First-principles data

Compound, Symmetry, Case, Method, net spin magnetisation per cell [μ_B], Largest on-site spin moment [μ_B]
TiVO₃, "R3c, #161", "magnesium replacing vanadium, site fraction 1/8", GGA-PBEsol, 3.001, 1.740